Simulation summary

1. bare (100) face of MgO, surface Mg atom (bonded to 5 O, and to N of the adsorbate; 0.2 Å above the adsorbate-free surface's top heavy atom; one of 3 alike) beside intact adsorbed Ti(NMe2)4, coverage 0.71 per nm²: r2SCAN+rVV10 shortest Mg–O bond 2.08 Å, d_max(Mg–O) 2.27 Å, d(Mg–N_ads) 2.33 Å